First-principles data

porous organosilicate glass (SiCOH) with two methyl groups to three Si (modelled as Si27C18O45H54), reaction Si-O + NH3 → Si-NH2 + H-O of one molecule with one Si-O bond, at one 1.63 Å bond picked for a low product, with the attacked Si bonded to 3 O and 1 C, and the leaving O to 2 Si at an angle of 138° to the bond by r2SCAN on r2SCAN+rVV10 geometries (remark: not checked against measurements; the glass is a bond-switching model) → energy of the molecule beside the bond before it reacts (relative to the free gas and the empty glass) -0.22 eV